First-principles data

| Formula | Case | Method | Remark | ¹¹⁵In isotropic hyperfine coupling constant [MHz] | Weakest principal hyperfine coupling to the indium-115 nucleus [MHz] | ¹¹⁵In hyperfine interaction along the principal axis of second-strongest coupling [MHz] | Strongest principal hyperfine coupling to the indium-115 nucleus [MHz] |
|---|---|---|---|---|---|---|---|
| low-density amorphous structure of InGaZnO4 at 4.75 grams per cubic centimetre | In atom (neighbours O at 2.10, 2.11, 2.15, 2.19 and 2.22 Å; nearest metal Ga at 3.01 Å; 7.28 Å from the defect) at an O vacancy holding one H (charge 0; as H on metal; the missing O was bonded to 1 Ga and 3 Zn; nearest metals Ga at 1.6 Å, Zn at 1.8 Å, Zn at 2.2 Å, Zn at 3.7 Å and Zn at 3.8 Å) | LAK on r2SCAN geometries | not checked against measurements; a learned potential made the glass; the isotropic part lacks core polarization; this form is never the stable one in HSE06 | 94.0 | 92.0 | 92.0 | 99.0 |
| amorphous indium gallium oxide with an atomic In:Ga ratio of 2:1 | In atom (neighbours O at 2.09, 2.10, 2.10, 2.18 and 2.24 Å; nearest metal Ga at 3.06 Å; 2.33 Å from the defect) at an O vacancy (charge +1; the missing O was bonded to 3 In; nearest metals In at 1.9 Å, In at 2.1 Å, In at 2.3 Å, In at 3.4 Å and In at 3.4 Å) | HSE06 on r2SCAN geometries | not checked against measurements; a learned potential made the glass; this method's Ga and In couplings were 30 to 70% too small in two measured radicals; the isotropic part lacks core polarization; this form is never the stable one in HSE06 | 72.3 | 69.6 | 70.4 | 77.1 |
| amorphous In-Zn oxide (In:Zn = 1:1) | In atom (neighbours O at 2.11, 2.13, 2.18, 2.22, 2.25 and 2.33 Å; nearest metal Zn at 2.98 Å; 5.38 Å from the defect) at an O vacancy (charge +1; the missing O was bonded to 1 In and 2 Zn; nearest metals Zn at 1.7 Å, Zn at 1.9 Å, In at 2.4 Å, In at 3.4 Å and Zn at 3.6 Å) | LAK on r2SCAN geometries | not checked against measurements; a learned potential made the glass; it may ionize in a larger cell; the isotropic part lacks core polarization; this form is never the stable one in HSE06 | 70.5 | 68.0 | 68.3 | 75.1 |
| amorphous 1:2:1 indium-gallium-zinc oxide | In atom (neighbours O at 2.09, 2.09, 2.15, 2.18, 2.24 and 2.34 Å; nearest metal Ga at 2.96 Å; 5.2 Å from the defect) at an O vacancy (charge +1; the missing O was bonded to 1 In and 2 Ga; nearest metals Ga at 1.7 Å, In at 2.7 Å, Ga at 2.9 Å, Ga at 3.0 Å and Zn at 3.1 Å) | r²SCAN | not checked against measurements; a learned potential made the glass; this method's Ga and In couplings were 30 to 70% too small in two measured radicals; the isotropic part lacks core polarization; this form is never the stable one in HSE06 | 39.1 | 37.8 | 38.0 | 41.3 |